Calculated properties

OH-terminated amorphous InGaZnO₄ (6.9 OH nm⁻²), surface Zn atom (bonded to 3 O, and to Cl of the adsorbate; 0.9 Å below the adsorbate-free surface's top heavy atom) beside intact adsorbed TaCl5, 0.86 nm⁻² coverage | r2SCAN ΔSCF on r2SCAN+rVV10 geometries (remark: its lab check passed, but had no case like this; one small patch, and a learned potential made the glass; the surface is metastable, as it has a lower form; at best metastable, as a reacted form is lower; a bond of the surface opens) | zinc 2p3/2 core-electron binding energy shift (ΔCEBE) from the same level in the substrate 0.45 eV | ΔBE_initial(Zn 2p3/2) vs. substrate peak 0.31 eV | screening component of the substrate-referenced zinc 2p3/2 binding-energy shift 0.14 eV
clean wurtzite ZnO(10-10), surface Zn atom (bonded to 3 O, and to N of the adsorbate; 0.1 Å above the adsorbate-free surface's top heavy atom; one of 3 alike) beside the adsorbed product of the step Hf(NMe2)3* → Hf(NMe2)2* + NMe2* (earlier: Hf(NMe2)4 dissociates at its bond to NMe2), 0.75 nm⁻² coverage | PBEsol ΔSCF on r2SCAN+rVV10 geometries (remark: its lab check passed, but had no case like this; the product may have lower forms) | zinc 2p3/2 core-electron binding energy shift (ΔCEBE) from the same level in the substrate 0.29 eV